Computed values

According to hybrid DFT (HSE06), the cubic FeFr$_3$F$_6$(110) surface (#225) (6.8 Å film) has a surface energy of 0.2 J/m².

According to SCAN, the (11-20) surface of MgPb3SnS5 (R3m) (4.0 Å film) (remark: doubtful: it includes the strain energy of another functional's geometry) has a surface energy of 0.2 J/m².